Within PBEsol, MgHfPt₂Bi₂ (110) (I4̄2d) (9.1 Å film) is found to have a mean distance to the closest neighbouring atom of 2.692 Å, a z_max − z_min of the slab's atomic positions of 7.350 Å and a shortest interatomic contact of 2.561 Å.

Within r2SCAN, the (110) surface of IrCoAl2 (P4/mmm) (6.2 Å film) is found to have a mean distance to the closest neighbouring atom of 2.492 Å, a z_max − z_min of the slab's atomic positions of 4.448 Å and a shortest interatomic contact of 2.435 Å.

Within PBEsol, a (11-20) film of La2Rh (about 8 Å thick, with Ce for the outermost La) is found to have a mean distance to the closest neighbouring atom of 2.701 Å, a vertical distance between the top and bottom atoms of 6.094 Å and a nearest-neighbour distance from a substitution site to the rest of the slab of 2.632 Å.

GaAlAsSb (010) (Pmc2₁) (14.4 Å film) was studied in HSE06, where its mean distance to the closest neighbouring atom equals 2.517 Å, its z_max − z_min of the slab's atomic positions equals 12.60 Å and its shortest interatomic contact equals 2.480 Å.

Within HSE06, BaReF₆ (112̄0) (R3̄m) (7.5 Å film) is found to have a mean distance to the closest neighbouring atom of 2.050 Å, a z_max − z_min of the slab's atomic positions of 6.450 Å and a shortest interatomic contact of 1.929 Å.

The (100) surface of Ga3Al2P5 (Imm2) (5.8 Å film) was studied in HSE06, where its mean distance to the closest neighbouring atom equals 2.338 Å, its z_max − z_min of the slab's atomic positions equals 4.257 Å and its shortest interatomic contact equals 2.317 Å.

Within HSE06, MgZn₃SSe₃ (010) (Cm) (6.0 Å film) is found to have a mean distance to the closest neighbouring atom of 2.374 Å, a z_max − z_min of the slab's atomic positions of 4.350 Å and a shortest interatomic contact of 2.256 Å.

Within r2SCAN, Sc₂Se (100) (Pnma) (3.6 Å film) is found to have a mean distance to the closest neighbouring atom of 2.683 Å, a z_max − z_min of the slab's atomic positions of 3.275 Å and a shortest interatomic contact of 2.655 Å.

The (110) surface of CaCuBi (F-43m) (11.6 Å film) was studied in PBEsol, where its mean distance to the closest neighbouring atom equals 2.779 Å, its z_max − z_min of the slab's atomic positions equals 9.571 Å and its shortest interatomic contact equals 2.660 Å.

Co₃PtNi₂ (001) (I4₁/amd) (10.5 Å film) was studied in PBEsol, where its mean distance to the closest neighbouring atom equals 2.458 Å, its z_max − z_min of the slab's atomic positions equals 8.745 Å and its shortest interatomic contact equals 2.420 Å.

tetragonal MoO₂ (110) (9.8 Å film) was studied in r2SCAN, where its mean distance to the closest neighbouring atom equals 1.963 Å, its z_max − z_min of the slab's atomic positions equals 8.905 Å and its shortest interatomic contact equals 1.910 Å.

Within HSE06, Rb₄IrO₄ (100) (I4/m) (4.1 Å film) (remark: not the ground state) is found to have a mean distance to the closest neighbouring atom of 2.320 Å, a z_max − z_min of the slab's atomic positions of 3.797 Å and a shortest interatomic contact of 1.899 Å.

Within r2SCAN, La₃RhAu (110) (Cmcm) (11.7 Å film) is found to have a mean distance to the closest neighbouring atom of 2.811 Å, a z_max − z_min of the slab's atomic positions of 10.23 Å and a shortest interatomic contact of 2.562 Å.

BaPt₂As (110) (I4̄2d) (5.5 Å film) was studied in r2SCAN, where its mean distance to the closest neighbouring atom equals 2.599 Å, its z_max − z_min of the slab's atomic positions equals 5.059 Å and its shortest interatomic contact equals 2.369 Å.

PdAuBi₄ (010) (P2₁/c) (10.2 Å film) was studied in r2SCAN, where its mean distance to the closest neighbouring atom equals 2.745 Å, its z_max − z_min of the slab's atomic positions equals 8.202 Å and its shortest interatomic contact equals 2.714 Å.

CeAl (110) (Cmcm) (14.4 Å film) was studied in PBEsol, where its mean distance to the closest neighbouring atom equals 2.812 Å, its z_max − z_min of the slab's atomic positions equals 12.90 Å and its shortest interatomic contact equals 2.595 Å.